Q: What does rSCAN give for SnGeO4 (space group I41md) (remark: doubtful: it includes the strain energy of another functional's geometry)?
A: The energy of mixing from SnO2 and GeO2 in the P42/mnm structure is 46.48 meV/atom.